Simulation summary

With r²SCAN+rVV10, we obtain for hexagonal carbon(0001) deposited on rhombohedral RbLaS₂(101̄4), fit 2 (remark: this method failed a lab check: work of separation) a work of separation of 0.305 J/m^2.